Simulation summary

free-standing Hf<sub>0.5</sub>Zr<sub>0.5</sub>O<sub>2</sub> slab (parent phase: antipolar orthorhombic Pbca, orientation: (010), cation layers: 6), hkl relative to a 10.0 Å × 5.2 Å × 5.1 Å cell, alternating Hf and Zr cation planes, each surface covered with 2 HF per 51 Å² cell; LDA on r2SCAN+rVV10 geometries (remark: not checked against measurements; the bare film is only metastable); energy of adsorption on the initially bare film, per HF (negative when energetically favoured) -2.858 eV
Ge monomer on bare RuAl(110); r2SCAN+rVV10 (remark: this method missed its lab check on barriers; the slab's magnetism may be an artefact); hopping diffusion barrier E<sub>hop</sub> along the next-easiest direction after the easiest 1.076 eV
a-Al<sub>2</sub>O<sub>3</sub> (7.2 OH/nm²), C atom (bonded to 3 H and C) of intact adsorbed HexSH, adsorbate coverage of 0.45 per nm²; r2SCAN on r2SCAN+rVV10 geometries (remark: one small patch, and a learned potential made the glass; the surface is metastable, as it has a lower form); ground-state Bader charge of C -0.03 e; Bader charge on C in the core-hole state, including the charge of the hole -1.12 e; extra electrons in the adsorbate's Bader volumes with the core hole relative to the ground state (overestimate of charge transfer) 0.08
pristine Rh(111) surface, reaction WF5* → WF4* + F* (further dissociation; following WF6 → WF5* + F*; the grafted W is bonded to three Rh of the surface), in-plane supercell area 0.99 nm²; rev-vdW-DF2//r2SCAN+rVV10 (remark: not checked against measurements; its electronic state is in doubt; r2SCAN+rVV10's magnetism here may be an artefact); barrier height 0.44 eV; activation energy for the back reaction 0.31 eV
Ta diffusion along the Σ3(111)[1-10] symmetric tilt GB in bcc Mo; GGA-PBEsol (remark: the same calculation in r2SCAN missed its lab check); Q along [1-10] (formation + migration) 2.21 eV; Q along [11-2] (formation + migration) 2.21 eV; activation energy in the easiest direction minus the bulk value -2.08 eV; ΔQ + E<sub>seg</sub> for the direction of lowest activation energy, with ΔQ = Q<sub>gb</sub> − Q<sub>bulk</sub> -2.05 eV
zinc-blende cadmium(II) telluride [F-43m], Cd-site Ag paired with Te-site P, charge +2, atom: Ag with 1 P at 2.33 Å and 1 Te at 2.59 Å, part of the defect; r²SCAN; ground-state Bader charge of Ag 0.04 e
amorphous InGaZnO<sub>4</sub> with a surface OH density of 6.9 nm⁻², band of the Ga-O stretch of OH bonded to Ga (one mode per cell) at the reacting site after the step O-H* + O-AlCl2* → (O)2AlCl* + HCl (earlier: AlCl3 monomer binds at O-H and loses Cl as HCl), 1.2 nm² per periodic cell; r2SCAN+rVV10 (remark: one small patch, and a learned potential made the glass; other bonds also changed, which the equation doesn't show; the product may have lower forms); mean bond length ⟨r⟩ of the stretching bonds 1.789 angstrom; longitudinal interatomic force constant (Cartesian IFC) of the bond 20.1 eV/Å²
Si2N2O [Cmc21], C on N's site next to N on O's site, in its lowest form at each charge; HSE (remark: the supercell may bias an open shell's anisotropy; not checked against measurements); lowest diagonal component of the elastic dipole tensor in its principal axes, for charge state -1 and a Fermi level at the valence band edge (positive if it swells the crystal) 5.5 eV; elastic dipole P<sub>mid</sub> (intermediate eigenvalue, positive for outward expansion of the crystal), charge -1, E<sub>F</sub> = VBM 8.7 eV; largest elastic dipole eigenvalue at charge -1, Fermi energy at the valence-band maximum (positive if the lattice expands) 11.2 eV
cubic BeSe (beryllium selenide) [F-43m], under [111] uniaxial tensile stress; r²SCAN; true axial stress σ<sub>t</sub> under 1% tensile strain 1.60 GPa; true axial stress σ<sub>t</sub> under 2.5% tensile strain 3.87 GPa; true axial stress σ<sub>t</sub> under 5% tensile strain 7.29 GPa; true axial stress σ<sub>t</sub> under 7.5% tensile strain 10.1 GPa; true axial stress σ<sub>t</sub> under 10% tensile strain 12.0 GPa; true axial stress σ<sub>t</sub> under 12.5% tensile strain 12.7 GPa
monoclinic gallia, Ga-site Ca paired with Ga-site Hf, charge +1, spin 1/2, on the Ga site with 6 O at a mean 2.00 Å and the Ga site with 6 O at a mean 2.00 Å, about C1 symmetry, nucleus: Hf with 6 O at 1.96 to 2.16 Å, part of the defect, 5.16 Å from the atom with the most spin; r2SCAN on HSE06 geometries; Voronoi spin population of the atom 0.000 electrons
Ir(111)-(2×2)-O (fcc hollow, 1/4 ML), band of the rock of CH2 bonded to C and Ir (mixed with the skeletal bend at C bonded to three C and Pt; one mode per cell) at the reacting site after the step Pt(MeCp)Me3 → C9H15Pt* + H* (Pt(MeCp)Me3 dissociates at a C-H bond of the ring's methyl), 1.0 nm² per periodic cell; rev-vdW-DF2 (remark: not checked against measurements; the product may have lower forms; less sure, as it couples to atoms that were held); per-cell infrared absorption intensity for light polarized normal to the surface 0.1 km/mol
W [Pm-3n], A15 structure, in tension along [100], other stresses relaxed; GGA-PBEsol (remark: the same calculation in r2SCAN missed its lab check; in r2SCAN an instability sets in before the peak); ideal tensile strength (first maximum of the true stress) 49.4 GPa
a bilayer of GaSe-type GaInS2 (S-In-Ga-S from the bottom) on SnS2 in AbC AbbA stacking, sites lettered from the bottom, anions in capitals, strained to a common lattice; optB86b-vdW (remark: not checked against measurements); calculated bandgap energy 1.18 eV
O vacancy with added 2 H near the interface of SiO2 on the polar faces of 4H-SiC, 5.0 Å into a-SiO<sub>2</sub> from interface 1 (a-SiO<sub>2</sub> on Si-face (0001) 4H-SiC); HSE (remark: one site in one model; a metastable level; the passivant doesn't stay bonded at the defect; this method missed its lab check); position of the +2/+1 charge transition level relative to the valence-band maximum of 4H-SiC 1.93 eV
germanium-I, lattice vacancy paired with the F interstitial, expt. lattice, Q = 0, spin state S = 1/2, point symmetry ≈ Cs; r2SCAN on HSE06 geometries (remark: sensitive to the k-mesh); integrated spin density summed over all F sites 0.04 electrons; integrated spin density summed over all Ge sites 0.96 electrons
gas-phase ion-pair formation e⁻ + YCp2Br → YCpBr⁺ + Cp⁻ + e⁻; r2SCAN-D4//ωB97X-D3(BJ) (remark: not checked against measurements); minimum energy thermochemically required for the reaction at 0 K 8.27 eV